A hydroxyl's O at interstitial H (charge +1) in amorphous In-Zn oxide (In:Zn = 1:3) was studied in LAK with a full core hole on r²SCAN geometries (remark: such values missed their lab check; a learned potential made the glass; some sites include a lasting rearrangement of the glass), where its arithmetic mean of the oxygen K-edge onsets of 31 sites (defined at 0.25 Mb, 1 eV spectral broadening, energy axis calibrated with the measured ZnO peak) equals 533.44 eV, its lowest O K-edge XAS onset energy among 31 sites (at a cross section of 0.25 Mb, broadened by 1 eV, aligned to the experimental ZnO peak) equals 532.92 eV, its highest site-resolved O K-edge NEXAFS onset (31 sites, threshold of 0.25 Mb, spectra broadened by 1 eV and calibrated to the experimental peak of ZnO) equals 533.96 eV, its spread (1 s.d.) of the X-ray absorption onset at the oxygen K edge among 31 sites equals 0.27 eV, its mean E_onset at the O K edge (6 sites bonded to 2 In + 1 Zn, threshold 0.25 Mb, broadening 1 eV, calibrated to expt. ZnO peak) equals 533.31 eV and its mean E_onset at the O K edge (4 sites bonded to 1 In + 1 Zn, threshold 0.25 Mb, broadening 1 eV, calibrated to expt. ZnO peak) equals 533.13 eV.
Within LAK with a full core hole on r²SCAN geometries, an O atom (neighbours Ga at 1.84 Å (which has 4 O), Zn at 2.02 Å (4 O), In at 2.04 Å (5 O)) in amorphous In-Ga-Zn oxide (In:Ga:Zn = 2:3:1) (defect-free, quenched sample 1, 1 eV broadening, energy scale calibrated to ZnO's measured peak) (remark: such values missed their lab check; a learned potential made the glass) is found to have a leading-edge position of the O K-edge XAS at σ_abs = 0.25 Mb of 531.59 eV, a spectral centroid E_c of the oxygen K-edge absorption in the range 528 to 548 eV of 538.96 eV, an E_peak (O K-edge XAS, peak 1 of 3) of 533.3 eV, a photon energy of O K-edge absorption peak 2 of 3 of 540.1 eV and an energy position of peak 3 of 3 in the O K-edge absorption spectrum of 544.2 eV.